Simulation summary

- gas-phase dissociative electron attachment e⁻ + GeMe2(SiH3) → GeMe(SiH3) + CH3⁻: r2SCAN-D4//ωB97X-D3(BJ) (remark: not checked against measurements) thermodynamic threshold energy at 0 K 2.39 eV